Simulation summary

## orthorhombic FeCs2O4 (space group No. 62)
r2SCAN+U results
net spin moment: 0.29 μB per atom

## tetragonal GaCuAc2O6 (space group No. 123)
r²SCAN results
net spin moment: 0.00 μB per atom

## Na2MnCl6 (space group R-3)
r2SCAN+U+rVV10 results
net spin moment: 0.33 μB per atom

## monoclinic ZnAu3Ti (space group No. 12)
r²SCAN results
net spin moment: 0.26 μB per atom

## rhombohedral Zr3CrS8 (space group No. 166)
r2SCAN+rVV10 results
net spin moment: 0.00 μB per atom

## orthorhombic AuCoTa (space group No. 63)
r²SCAN results
net spin moment: 0.00 μB per atom

## orthorhombic Hf2BaF11 (space group No. 72)
r²SCAN results
net spin moment: 0.07 μB per atom

## tetragonal FeIr2Si (space group No. 123)
r²SCAN results
net spin moment: 0.00 μB per atom

## NiGa2CrO6 (space group C2/c)
r2SCAN+U results
net spin moment: 0.40 μB per atom

## monoclinic UTe2Br2 (space group No. 12)
r2SCAN+rVV10 results
net spin moment: 0.00 μB per atom

## orthorhombic CrBeTlS3 (space group No. 63)
r²SCAN results
net spin moment: 0.00 μB per atom

## TlNpH2Br8 (space group P-1)
r2SCAN+rVV10 results
net spin moment: 0.00 μB per atom